## Ga2Ta2Zr (P4/mbm)
r2SCAN results
resistivity times mean free path along worst axis: 20.9 ×10⁻¹⁶ Ω m²

## HoInPt2 (P63/mmc)
r2SCAN results
permittivity at 633 nm (ε1): -3.8
permittivity at 633 nm (ε2): 14

## AsBiInSr2 (P21/m)
r2SCAN+rVV10 results
energy of formation: -0.96 eV/atom

## Al3Pt4ScSr2 (P-4m2)
r2SCAN results
quadrupole coupling size (Sc): 15.6 MHz
highest NQR line (Sc): 3.33 MHz

## Au2CuLa2 (C2/m)
r2SCAN results
elastic constant (C11): 71.8 GPa
elastic constant (C12): 63.2 GPa
elastic constant (C13): 54.4 GPa
elastic constant (C22): 89.0 GPa
elastic constant (C23): 65.0 GPa
elastic constant (C33): 77.0 GPa

## Na2MnI2Cl2 (C2/m)
r2SCAN+U+rVV10 results
mean Bader charge (Na): 0.88 e
mean Bader charge (Mn): 1.34 e
mean Bader charge (I): -0.73 e
mean Bader charge (Cl): -0.82 e

## AgCu7 (P-1)
r2SCAN results
electrons per atom (filled shells, Cu 3d): 9.8
band centre from the Fermi level (filled shells, Cu 3d): -2.91 eV
electrons per atom (filled shells, Ag 4d): 9.8
band centre from the Fermi level (filled shells, Ag 4d): -5.52 eV

## Ni3S2Se2Ti (Cmm2)
r2SCAN results
net moment: 0.00 μB/atom

## AuPd2Ti (P4/mmm)
r2SCAN results
permittivity at 633 nm (ε1): 13
permittivity at 633 nm (ε2): 30

## double perovskite La2NiO6Ti
r2SCAN+U results
mean electron mass: 7.10 m_e

## Ag7NbS6 (P1)
r2SCAN results
electron mass (at 10° from [101]): 0.23 m_e
electron mass (at 23° from the normal to the ac plane): 0.27 m_e
electron mass (at 21° from [10−1]): 0.35 m_e

## NiO6SnTa (P42nm)
r2SCAN+U results
mean electron mass: 3.50 m_e

## IrO6Sr3Zn (C2/c)
r2SCAN shifted to the HSE06 gap results
onset of direct absorption at 10 per μm: 1.76 eV
efficiency of an ideal solar cell 0.5 μm thick by direct absorption: 23.0 %

## Ta5Sn2Si (I4/mcm)
r2SCAN results
elastic constant (C11): 343 GPa
elastic constant (C12): 135 GPa
elastic constant (C13): 104 GPa
elastic constant (C33): 355 GPa
elastic constant (C44): 76.0 GPa
elastic constant (C66): 111 GPa

## AgIn2Mg8 (P4/mmm)
r2SCAN results
states at the Fermi level: 0.33 per eV per atom

## Ag2CsS4Ta (Ama2)
r2SCAN+rVV10 results
calculated band gap: 2.48 eV

## La3Pd2Zn4 (C2/m)
r2SCAN results
colour CIELAB (L*): 82
colour CIELAB (a*): 3
colour CIELAB (b*): 16
colour CIELAB (C*): 17

## Fr2RbYbF6 (Fm-3m)
r2SCAN results
nearest neighbours (Yb–F): 2.14 Å
nearest neighbours (Rb–F): 2.69 Å
nearest neighbours (Fr–F): 3.42 Å

## InY3Zn8 (R3m)
r2SCAN results
interband ε2 (0.5 eV): 129
interband ε2 (0.75 eV): 69
interband ε2 (1 eV): 56
interband ε2 (1.25 eV): 41
interband ε2 (1.5 eV): 36
interband ε2 (2 eV): 22

## Br6LiNpRb (P-31c)
r2SCAN+rVV10 results
nearest neighbours (Li–Br): 2.74 Å
nearest neighbours (Np–Br): 2.77 Å
nearest neighbours (Rb–Br): 3.36 Å

## LiHgO (C2/m)
r2SCAN+rVV10 results
mean electron mass: 0.50 m_e

## GaMoRu2 (Fm-3m)
r2SCAN results
mean Bader charge (Ru): -0.61 e
mean Bader charge (Mo): 0.80 e
mean Bader charge (Ga): 0.42 e

## AuRhSc2 (P4/mmm)
r2SCAN results
field gradient Vzz (Sc): -0.46 ×10²¹ V/m²
field gradient's asymmetry (Sc): 0.10
quadrupole coupling size (Sc): 2.43 MHz
highest NQR line (Sc): 0.519 MHz
field gradient Vzz (Rh): 0.71 ×10²¹ V/m²
field gradient's asymmetry (Rh): 0.18

## HgFePuO6 (P-31c)
r2SCAN+U results
site moments (Fe): 3.93 μB
site moments (Pu): 1.38 μB